Simulation summary

Within GGA-PBEsol, Rb2Mg3SiAs4 (C222) is found to have a mh* (harmonic average over directions) of 0.774 m₀, a shear modulus (VRH average) of 15.73 GPa, a Young's modulus (Voigt–Reuss–Hill average) of 38.93 GPa, a Poisson's ratio (Voigt–Reuss–Hill average) of 0.237, a speed of sound (longitudinal, polycrystalline) of 3.564 km s⁻¹ and a polycrystalline shear wave velocity of 2.092 km s⁻¹. tetragonal ordered Zn2PI0.5Br0.5 (#82) was studied in HLE17, where its mh* (harmonic average over directions) equals 0.876 m₀.